Computed values

VAlO₄ (C2/m); r2SCAN+rVV10; theoretical energy gap: 2.69 eV
BiAgK₄Se (Imma); r2SCAN+rVV10; theoretical energy gap: 1.28 eV